Computed values

MACE-MPA-0 (machine-learned potential) gives TaAg5Zn4 [P4/mmm] (remark: without LO-TO splitting) a maximum zone-center phonon frequency (no LO-TO splitting) of 149 cm^-1.
EAM (force field) predicts that Ti4CoCu3 [I4mm, #107] (remark: without LO-TO splitting) has a maximum zone-center phonon frequency (no LO-TO splitting) of 283 cm^-1.
GGA-PBEsol gives TiNi6P [P4/mmm, #123] (remark: without LO-TO splitting) a maximum zone-center phonon frequency (no LO-TO splitting) of 309 cm^-1.
GGA-PBEsol gives Al3S4 [Cmmm] (remark: without LO-TO splitting) a maximum zone-center phonon frequency (no LO-TO splitting) of 437 cm^-1.
GGA-PBEsol gives MnPt6Ni [P4/mmm] (remark: without LO-TO splitting) a maximum zone-center phonon frequency (no LO-TO splitting) of 219 cm^-1.
PET-OMat-S (machine-learned potential) predicts that MnFe4Pt4Ni [P4mm] (remark: without LO-TO splitting) has a maximum zone-center phonon frequency (no LO-TO splitting) of 255 cm^-1.
PET-OMat-S (machine-learned potential) predicts that Sn2BiScSe2S3 [Cm, #8] (remark: without LO-TO splitting) has a maximum zone-center phonon frequency (no LO-TO splitting) of 265 cm^-1.
SevenNet-0 (machine-learned potential) predicts that ZnAl4P4S [R3m, #160] (remark: without LO-TO splitting) has a maximum zone-center phonon frequency (no LO-TO splitting) of 422 cm^-1.
PET-OMat-S (machine-learned potential) gives TaNbPt4 [P-3m1, #164] (remark: without LO-TO splitting) a maximum zone-center phonon frequency (no LO-TO splitting) of 281 cm^-1.
MACE-MPA-0 (machine-learned potential) gives Fe5Pt4Ni4 [I4/m, #87] (remark: without LO-TO splitting) a maximum zone-center phonon frequency (no LO-TO splitting) of 238 cm^-1.
GGA-PBEsol predicts that Au2CuZrTe4 [I-42m, #121] (remark: without LO-TO splitting) has a maximum zone-center phonon frequency (no LO-TO splitting) of 213 cm^-1.
GGA-PBEsol predicts that RbNaTa2O6 [Amm2, #38] (cell parameters taken from KNaTa2O6) (remark: without LO-TO splitting) has a maximum zone-center phonon frequency (no LO-TO splitting) of 879 cm^-1.